Simulation summary

## Hf₂Rh₂In (space group No. 127)
SevenNet-l3i5 (machine-learned potential) results
heat of formation: -0.79 eV per atom

## In₂Te₅(I)
r2SCAN+D3(BJ) results
heat of formation: -0.31 eV per atom
experimental value: In2Te5 (phase not stated): formation enthalpy = -175.3 kJ/mol (298.15 K)

## V₃Ru₄Zn (space group No. 166)
HSE results
remark: doubtful: it includes the strain energy of another functional's geometry
heat of formation: -0.48 eV per atom

## HfZrS₂Te₂ (space group No. 10)
rVV10 results
heat of formation: -1.23 eV per atom

## Hf₆CuAs₂ (space group No. 189)
PET-OMat-S (machine-learned potential) results
heat of formation: -0.56 eV per atom

## HfZrNi₂GaSb (space group No. 43)
GGA-PBEsol results
heat of formation: -0.73 eV per atom

## Ba3PbCa4Te8 (space group I4/mmm)
WC results
remark: doubtful: it includes the strain energy of another functional's geometry
heat of formation: -1.56 eV per atom

## RuNiSi (space group No. 156)
MACE-MPA-0 (machine-learned potential) results
heat of formation: -0.43 eV per atom

## Zr₃Pt₂AuAl₃ (space group No. 189)
DFT-LDA results
remark: doubtful: it includes the strain energy of another functional's geometry
heat of formation: -0.91 eV per atom

## Lu₈O₈H₃F₅ (space group No. 160)
SevenNet-l3i5 (machine-learned potential) results
heat of formation: -3.29 eV per atom

## Pt₄Ni₅ (space group No. 12)
GGA-PBEsol results
heat of formation: -0.06 eV per atom

## BaSb₂O₄ (space group No. 12)
rev-vdW-DF2 results
heat of formation: -2.01 eV per atom

## YSc₂In₂N₅ (space group No. 12)
GGA-PBEsol results
heat of formation: -1.13 eV per atom

## HfZrCl₄Br₄ (space group No. 3)
r²SCAN results
remark: doubtful: it includes the strain energy of another functional's geometry
heat of formation: -1.93 eV per atom

## LuMoN₃ (space group No. 161)
GGA-PBEsol results
heat of formation: -0.93 eV per atom

## ZrNb₂VN₄ (space group No. 44)
BLYP results
remark: doubtful: it includes the strain energy of another functional's geometry
heat of formation: -1.32 eV per atom